DFT results

cubic NiO, temperature: 300 by Boltzmann equation in the hybrid HSE06 → mean relative phonon linewidth at 300 K (BTE, HSE06) 1.52 %, κ_C/(κ_P + κ_C) at 300 K (phonon BTE, HSE06) 0.36 %